Calculated properties

crystal  space group  method  theoretical minimum direct energy gap [eV]  theoretical energy gap including spin-orbit interaction [eV]
C14H8O2N2Br2  P-1, No. 2  HSE06  2.25  1.47
Cu2Se3Ti  C2/m, No. 12  HSE06  1.02  0.82